DFT results

Calculations on interstitial Si in 4H-carborundum (4H polytype, charge +1, spin 1/2, about C1 symmetry, nucleus: C with 5 Si at 1.86 to 2.04 Å, 2.0 Å from the atom with the most spin) with HSE06 (remark: this charge is never the stable one; probably depends on the cell's size; sensitive to the k-mesh; rough, as it's sensitive to the k-mesh) yield an isotropic HFCC for ¹³C of 69.4 MHz and a dipolar ¹³C hyperfine coupling constant T (A∥ = a_iso + 2T) of -1.07 MHz. With r2SCAN+rVV10, we obtain for the reaction Ga-O + H2O → Ga-OH + H-O of one molecule with one Ga-O bond in InGaZnO4 glass (typical 1.87 Å bond, attacked Ga [5 O], leaving O [1 Ga, 2 Zn, 1 In, 103°, 106° and 131° to the bond]) (remark: not checked against measurements; a learned potential made the glass; other bonds change too; the search is unsure in glasses with a metal) an energy of the unreacted molecule adjacent to the bond vs. the isolated molecule and guest-free glass of -0.32 eV. Calculations on an O atom (bonded to 1 Si at 1.57 Å and 1 Hf at 1.96 Å with an angle of 158°; 4.3 Å from the defect's centre; 0.8 Å into the amorphous SiO2 from the interface) at interstitial H (charge -1; 0.5 Å into the amorphous SiO2 from the interface) in a stack of (001)-oriented monoclinic HfO2 on amorphous SiO2 with r2SCAN ΔSCF on HSE06 geometries (remark: atoms' shifts narrowly missed their lab check; one small model of the interface; includes this model's interface dipole) yield an O 1s BE shift vs. the mean BE inside defect-free m-HfO2 of -0.31 eV. With optB88-vdW//rev-vdW-DF2, we obtain for SiH3CH3/NiSi(111) (Ni/Si termination, Cp precoverage 1.9 nm⁻²) (periodic surface cell of 1.54 square nanometres) (remark: the same calculation in rev-vdW-DF2 missed its lab check on clean surfaces; an adsorbed state may be short-lived; the clean surface's cell may differ in width) a change in adsorbate binding energy from the clean surface (positive = weakened, negative = strengthened) of -0.11 eV.